Compound & Symmetry & System & Method & Remark & Result \\
\hline
otherwise clean InAs(110) & - & reaction H2(g) + CH3* → H* + CH4(g) (exchange with a surface group; the molecule's H atom bonds to the surface group's C atom, and the rest of the molecule stays on the surface) at a surface In atom, a neighbouring As bears H, 1.57 nm² cell & r2SCAN+rVV10 & not checked against measurements & activation barrier relative to the adsorbed state 1.26 eV; TS energy vs. separated reactants 1.17 eV; reverse reaction barrier relative to the adsorbed product state 1.51 eV; ΔE‡_overall, largest rise from any state to a subsequent one, desorption step included 1.26 eV \\
attack of H$_3$PO$_4$(aq) that breaks the Si–N bond of SiF$_3$-N(SiH$_3$)$_2$ (a cluster representing silicon nitride) & - & with 6 extra explicit water molecules and 1 M etchant, via an associative route & r2SCAN-D4/SMD//B3LYP-D4 & this method missed its lab check & free energy of the pre-reaction complex with respect to the isolated reactants at 25 °C 27.7 kJ/mol; Gibbs free energy of the first transition state (Si-O bond formation and H transfer) relative to the separated reactants at 25 °C 33.2 kJ/mol; ΔG(INT1, adduct) at 25 °C relative to separated reactants 0.2 kJ/mol; relative free energy of the second transition structure (H transfer) at 25 °C, with the sum of the isolated reactants set to zero 27.1 kJ/mol; ΔG(IM2) relative to isolated reactants (adduct, T = 25 °C) 10.7 kJ/mol; Gibbs energy ΔG of the Si–N bond-breaking transition state TS3 at 25 °C referenced to infinitely separated reactants 27.5 kJ/mol \\
pristine Ru(0001) & - & O atom (bonded to C and Ru; O-C 1.27 Å, O-Ru 2.05 Å) of intact adsorbed Ru(acac)3, adsorbate coverage of 0.63 per nm² & r2SCAN ΔSCF on r2SCAN+rVV10 geometries & its lab check passed, but had no case like this; partly dissociated, with a bond stretched by over 18%; a charge-transfer final state, so the main line may lie higher & O 1s BE (vs. E$_F$, one-point calibration to experiment) 531.37 eV \\
4H-silicon carbide & P6$_3$mc, hexagonal & (C$_{i}$ + P$_{C}$) complex, hexagonal C site, spin moment 0 μB in charge state +3 and 1 μB in charge state +2, metastable in charge state +2 & HISS & it has rearranged away from the named sites; the pair isn't bound at some charges; such values missed their lab check & luminescence band width at 0 K for capture of an electron by the defect with charge +3 0.39 eV; luminescence band width at 0 K for capture of a hole by the defect with charge +2 0.55 eV \\
subsurface B_i below the stepped Ir(211) surface & - & B in its lowest-energy position at depths up to 2.15 Å, 1.4 atoms nm⁻² & RPBE on rescaled rev-vdW-DF2 geometries & the same calculation in rev-vdW-DF2 missed its lab check on pure metals & E$_{abs}$(B) vs. BH$_3$(g) − 3/2 H$_2$(g) (exothermic if < 0) -0.82 eV; energy with respect to surface-adsorbed B 1.07 eV \\
tetragonal ZrO$_2$:Mg,Ta (P42/nmc, 3.12% Mg and 6.25% Ta relative to all cations) & - & zero stress, one Zr$_{29}$Ta$_2$MgO$_{64}$ special quasirandom structure (SQS) & DFT (r2SCAN) & the same calculation in r2SCAN+rVV10 missed its lab check & energy relative to the polar o-phase (Pca2_1) 28.8 meV per formula unit \\
amorphous phase of In-Ga-Zn-O with 4:1:1 cation stoichiometry & - & In atom (with a share of the trapped electrons; neighbours O at 2.11, 2.16, 2.36, 2.38 and 2.50 Å; nearest metal In at 2.90 Å; 2.1 Å from the defect) at an O vacancy (charge 0; the missing O was bonded to 3 In; nearest metals In at 1.7 Å, In at 2.1 Å, In at 2.5 Å, In at 3.1 Å and In at 3.1 Å) & DFT (r2SCAN) & not checked against measurements; a learned potential made the glass; it may ionize in a larger cell; with the core hole its sign may differ & initial-state In 1s core-level binding energy shift relative to the In average in the defect-free film 0.49 eV; In 1s binding energy shift in the initial-state approximation, relative to the same atom without the defect 0.43 eV \\
Ga-Zn-O in the amorphous phase (Ga:Zn at. ratio 5:1) & - & O atom (bonded to 4 Ga at 1.89 to 2.04 Å), quenched, defect-free, sample ID 8 & DFT (r2SCAN) & such values missed their lab check; a learned potential made the glass & ¹⁷O quadrupolar coupling constant C_Q 1.64 MHz; quadrupole asymmetry parameter η 0.59 \\
amorphous Al$_2$O$_3$ capacitor with TaN(001) electrodes and 4.8 excess O atoms per nm² & - & Ta atom (bonded to 1 O at 1.77 Å and 5 N at 2.12 to 2.38 Å; bonded to the added O; in the electrode's outer plane) at interstitial O (2.0 Å into the amorphous Al2O3 from the electrode's outer plane) in a stack & DFT (r2SCAN) & one small model of the interface; the stack has a lower, rebuilt form; includes a wider rearrangement of the stack; atoms move off their sites & ground-state QTAIM charge of Ta 2.50 e \\
clean Cu$_2$O(111) slab & - & reaction CuCl(CO)* + CO(g) → CuCl(CO)2* at a top Cu atom (originally bonded to 1 O), A = 1.24 nm² per surface cell & rev-vdW-DF2//r2SCAN+rVV10 & not checked against measurements; a state may be metastable; its electronic state is in doubt & ligand uptake energy (negative = exothermic) -0.77 eV \\
H_i in a-In-Hf-Zn-O (In:Hf:Zn = 3:1:2) & - & mean over samples & HISS & a learned potential made the glass; not checked against measurements; some of its traps are shallow in r2SCAN, and may ionise in a larger cell & energy separation E$_C$ − E$_T$ for the +1/-1 transition between the lowest-energy sites of the two charge states 0.00 eV \\
α-cristobalite SiO2(101) with 4.9 single silanols per nm² & - & reaction O-BCl2* + H2 → O-BHCl* + HCl (co-reactant's ligand exchange; following O-H* + BCl3 → O-BCl2* + HCl; the grafted B is bonded to one O of the surface), 1.63 nm² cell & HSE06-D3(BJ)//r2SCAN+rVV10 & not checked against measurements & reactant E$_{ad}$ (negative for exothermic adsorption) -0.09 eV; E(separated products) − E(separated reactants) 0.62 eV; reaction energy from isolated reactants to adsorbed products (before desorption) 0.18 eV; energy cost of releasing the product molecule from the surface into the gas phase 0.44 eV \\